| compound | space group | method | static permittivity |
|---|---|---|---|
| BaSrGeO₄ | P2₁2₁2₁ | r²SCAN | 15.6 |
| thallium lutetium telluride TlLuTe₂ | R3̄m | r2SCAN and r2SCAN+rVV10 | 20.5 |
| beta-PrZnPO | R3̄m | r²SCAN | 18.0 |
| Ag2MgGeS4 | I-4 | r²SCAN | 8.2 |
| lanthanum zirconium fluoride LaZrF₇ | P2₁ | r²SCAN | 8.1 |
| Sr4FeNbO8 | Cmmm | r2SCAN+U and HSE06 | 28.5 |
| manganochromite (MnCr₂O₄) | - | PBEsol+U | 10.3 |
| tetragonal PdF₂ | - | r2SCAN and HSE06 | 5.8 |
| Na₂SeO₃ | P2₁/c | r²SCAN | 6.4 |
| calcium hafnium oxide CaHfO₃ | R3̄ | r²SCAN | 13.0 |
| lanthanum nickel oxide La₂Ni₂O₅ | P4₂/m | r2SCAN+U | 15.5 |
| silver ruthenium oxide Ag₂Ru₂O₇ | C2/m | r2SCAN and HSE06 | 12.1 |